r²SCAN+rVV10 run on intermetallic Zr2Be17 (R-3m), (21-31) surface finished: surface energy = 2.97 J m-2
r²SCAN+rVV10 run on OsSbS (Pbca) finished: net magnetic moment μ = 0.00 μB per atom
r2SCAN run on B7AsO12 (P21/c) (remark: with most of the surface rearranged) finished: weighted surface energy of the Wulff shape = 0.24 J m-2, Wulff area fraction of the main facet family = 62 %, flatness of the Wulff polyhedron = 2.6, Wulff shape elongation = 1.93, particle sphericity from the Wulff construction = 0.64, E_form (5 nm NP) = -2.313 eV atom⁻¹
r²SCAN+rVV10 run on titanium indium oxide Ti2In2O (P-3m1) finished: formation energy per atom = -1.08 eV atom⁻¹
r2SCAN run on RbAgMgSnO4 (P21/c), (22-1) surface finished: surface energy = 0.67 J m-2
r²SCAN+U (on a learned potential's structures, which DFT didn't relax again where its forces were small, with any size correction from that potential's own relaxations) run on copper niobium oxide CuNbO3 (R3c), ion: O, by: vacancy, directions: 3 finished: 3D percolation barrier for vacancy-mediated O migration = 0.62 eV
r2SCAN run on scandium hafnium palladium silicide ScHf5Pd16Si7 (Pmm2), (110) surface finished: surface energy = 1.82 J m-2
r²SCAN+rVV10 run on Ca2Hf3N5 (R-3m) finished: volume = 12.6 Å³/atom
r²SCAN0 run on Cs15Ca16VI16Br32 (Cm) finished: formation energy per atom = -2.16 eV atom⁻¹
HSE06 run on Sr2Mg2ON2 (R-3m) finished: calculated band gap = 3.18 eV
r2SCAN run on Li2CN2 (I4/mmm) finished: shear modulus of elasticity = 15 GPa, Young's modulus = 42 GPa
r²SCAN+rVV10 run on SnSiI8 (P213), (311) surface finished: surface energy = 0.12 J m-2
r²SCAN+rVV10 run on BaGe(BO3)2 (R-3c) finished: calculated band gap = 5.00 eV
SCAN run on intermetallic Ti2Ru3Ga2 (I4/mmm) finished: formation energy per atom = -0.73 eV atom⁻¹
r2SCAN run on intermetallic Cu3Ga (I4/mmm), (112) surface (remark: on (112), next to Cu) finished: kinetic barrier to dissociative adsorption of H2 gas with the r2SCAN meta-GGA = 0.46 eV, r2SCAN TS energy for H2 dissociation relative to the gas-phase molecule and clean surface = 0.46 eV, r2SCAN dissociative adsorption energy of H2 (adjacent fragments) = -0.21 eV
r²SCAN (on a learned potential's structures, which DFT didn't relax again where its forces were small, with any size correction from that potential's own relaxations) run on orthorhombic bismuth metasilicate (Cmc21), ion: O, by: vacancy, directions: 1 (remark: here with no correction for the supercell's size) finished: migration energy for vacancy-mediated O diffusion along the most favorable pathway = 0.59 eV